First-principles data

At the HSE06 on r²SCAN geometries level, an O atom (bonded to 3 Ga; 2.82 Å from the defect) at an O vacancy (charge 0; the missing O was bonded to 1 In and 2 Ga; nearest metals In at 1.2 Å, Ga at 1.6 Å, Ga at 3.2 Å, Ga at 3.3 Å and Ga at 3.4 Å) in amorphous phase of In-Ga-Zn-O with 1:4:1 cation stoichiometry (remark: such values missed their lab check; a learned potential made the glass; includes a lasting rearrangement of the glass) shows a ¹⁷O quadrupolar coupling constant C_Q of 5.94 MHz.
At the TASK on r²SCAN geometries level, AlP (space group F-43m) doped with 3.8×10²⁰ cm⁻³ O occupying 1.56% of the P sublattice (ordered neutral dopants, r2SCAN lattice parameters of the pristine host, site symmetry 3m, spin-orbit coupling neglected) (remark: not checked against measurements) shows a calculated host E$_g$ without dopants of 2.492 eV.
At the HSE06 ΔSCF on r²SCAN+rVV10 geometries level, a surface Al atom (bonded to 4 N; 0.1 Å above the adsorbate-free surface's top heavy atom) beside reacted F2 (split into 2 × F (on Al)) on bare AlN(10-10) (coverage 1.08 per nm²) (remark: its lab check passed, but had no case like this; its calibration, in a metal, may not carry over; other products may be lower) shows an Al 2p3/2 core ionization energy (relative to the vacuum level of the surface with no adsorbate, calibrated using one experimental peak) of 78.28 eV.
At the HSE06 on r²SCAN+rVV10 geometries level, w-ZnO:Ca with Ca at 41.7% of cation sites (zero pressure, single Zn$_{28}$Ca$_{20}$O$_{48}$ SQS realization, uniform (no nucleation or domain walls) switching through the layered hexagonal structure) (remark: not checked against measurements) shows a polarisation switching barrier of 40.2 meV per formula unit.
At the PBEsol ΔSCF on r²SCAN+rVV10 geometries level, a surface O atom (bonded to H and Si, and to Mg of the adsorbate; level with the adsorbate-free surface's top heavy atom) beside the adsorbed product of the step O-Mg(EtCp)* + O3 → O-Mg(EtCpO3)* (earlier: Mg(EtCp)2 binds at O-H and loses EtCp as EtCpH) on α-cristobalite SiO2(101) with 4.9 single silanols per nm² (coverage 0.61 per nm²) (remark: its lab check passed, but had no case like this; the product may have lower forms) shows an O 1s core ionization energy (relative to the vacuum level of the surface with no adsorbate, calibrated using one experimental peak) of 539.69 eV and an O 1s relative binding energy (substrate line set to zero) of 1.75 eV.
At the harmonic transition-state theory on r²SCAN+rVV10//rev-vdW-DF2 level, the reaction Al(CH3)2Cl* → Al(CH3)Cl* + CH3* on Al/Ir-terminated IrAl(110) precovered with 3.9 Al per nm² (1.02 nm² cell) (remark: the same calculation in rev-vdW-DF2 missed its lab check on clean surfaces' barriers; the saddle is mainly another motion than the bond's breaking; may be too fast, as any rise to the separated fragments isn't counted; further bonds break past the saddle) shows a base-10 logarithm of the reactive sticking coefficient at 300 °C of 0.0.
At the r²SCAN with HSE06 band edges level, a Be atom occupying a Sn lattice site in Zn$_2$SnO$_4$ (P4$_1$22) (under the most favourable growth conditions for the dopant, Δμ_Be = -4.85 eV and Δμ_Sn = -3.41 eV relative to the elemental phases) (remark: not checked against measurements) shows a defect formation energy of the +2 charge state for E$_F$ at the valence band edge of 1.83 eV, a defect formation energy of the +1 charge state for E$_F$ at the valence band edge of 2.55 eV, a defect formation energy of the -1 charge state for E$_F$ at the valence band edge of 5.55 eV and a defect formation energy of the -2 charge state for E$_F$ at the valence band edge of 7.28 eV.
At the RPBE level, Zn diffusion along the Σ5 (210)[001] symmetric tilt grain boundary in fcc Ir (remark: the same calculation in r2SCAN missed its lab check) shows a Zn–V pair migration energy along [001] (Ir sites) of 1.53 eV, a Zn–V pair migration energy along [1$\bar{2}$0] (Ir sites) of 1.77 eV, a migration energy of the Zn interstitial or interstitialcy along [001] of 1.44 eV and a migration energy of the Zn interstitial or interstitialcy along [1$\bar{2}$0] of 2.06 eV.
According to RPBE//rev-vdW-DF2, the reaction Pt(CH2CHCH2)2* → Pt(CH2CHCH2)* + CH2CHCH2* on Si-terminated PtSi(011) (axes b < a < c) precovered with 5.7 I per nm² (1.58 nm² cell) (remark: the surface itself rearranges; the layer rearranges into a higher form than its reference, and a lower one may exist; an adsorbed state may be short-lived; the reactant is unbound in this method, so this means little) has an activation barrier relative to the adsorbed reactant of 0.14 eV.
According to r²SCAN+rVV10 on rescaled r²SCAN geometries, Cl in an interstitial position in ZrSi$_2$ (Cmcm) (competing low-energy geometry, Cl_Si plus the kicked-out Si in an off-lattice position, Cl coordination: 2 Zr + 7 Si, d(Cl–nearest ideal Si site) = 0.58 Å) (remark: not checked against measurements) has a ZPE-uncorrected site energy measured from the r2SCAN-preferred chlorine site (coordination of 2 Zr and 7 Si, host silicon displaced off the lattice sites) of 0.03 eV.
At the HSE06 level, As_Al near the interface of Al$_2$O$_3$-capped, cation-terminated In$_{0.5}$Ga$_{0.5}$As(001) (5.8 Å into the amorphous Al2O3 from interface 1, the upper cation-terminated (001) face of In0.5Ga0.5As against Al2O3, at a site bonded to 5 O) (remark: one site in one model; shallow levels aren't counted; includes a wider rearrangement of the stack) shows a sole stable charge state within the In$_{0.5}$Ga$_{0.5}$As band gap of 0.00 e.
According to r²SCAN on HSE06 geometries, a Co atom occupying a Hf lattice site in HfZrO$_4$ (Pc) (polar orthorhombic phase, Hf and Zr in alternate (001) planes, charge -1, spin 2, about C1 symmetry, nucleus: Hf with 7 O at 2.02 to 2.31 Å, 3.7 Å from the atom with the most spin) (remark: hardly checked against measurements for such a metal; the isotropic part lacks core polarization) has an A$_{iso}$(¹⁷⁷Hf) of 2.16 MHz and a ¹⁷⁷Hf anisotropic hyperfine parameter b (A∥ = a + 2b) of 0.45 MHz.
At the HSE06 level, a pair made of a Hf atom occupying an Al lattice site and a Mg atom occupying an Al lattice site in theta-Al$_2$O$_3$ (charge -1, spin 1/2, on the Al site with 6 O at a mean 1.93 Å and the Al site with 6 O at a mean 1.93 Å, about C1 symmetry, nucleus: Al with 6 O at 1.82 to 1.94 Å, 3.04 Å from the atom with the most spin) (remark: the isotropic part lacks core polarization) shows a ²⁷Al isotropic hyperfine coupling constant of 68.2 MHz and a ²⁷Al anisotropic hyperfine constant b (A∥ = a + 2b) of 1.70 MHz.
According to HISS, interstitial Si near the interface of Si4O5N2 on Si(001) (0.3 Å into the amorphous Si4O5N2 from interface 1, bonded to 1 N + 3 Si at charge +2, bonded to 1 O + 2 Si at charge -2, Fermi level at the VBM of Si, against Si) (remark: one site in one model; includes a wider rearrangement of the stack; the defect moves or rebonds away from this site; not checked against measurements) has a defect formation energy in charge state -2 of 5.50 eV.
According to r²SCAN+rVV10//rev-vdW-DF2, the MoCl$_5$* → MoCl$_4$* + Cl* step on Mo$_3$Si(110) with Si termination and 7.4 Cl per nm² preadsorbed (surface cell area 1.35 nm²) (remark: the same calculation in rev-vdW-DF2 missed its lab check on clean surfaces' barriers; the layer rearranges into a higher form than its reference, and a lower one may exist; it binds differently on the clean surface) has a ΔΔE_TS (covered − clean, each vs. gas phase) of 3.49 eV.
According to r²SCAN ΔSCF, a pair made of substitutional Pt and substitutional Zn in Si (charge 0, atom: Si with 1 Pt at 2.35 Å and 3 Si at 2.37 to 2.38 Å, 2.3 Å from the defect) (remark: such values missed their lab check; one k-point can split like atoms by about 0.3 eV; the frozen core may make Si's shifts 10 to 20% too large; less sure, as charge may have moved towards the hole) has a Si 2p BE shift vs. pristine crystal of 0.22 eV and a final-state relaxation contribution to the Si 2p BE shift from the perfect-lattice value of -0.13 eV.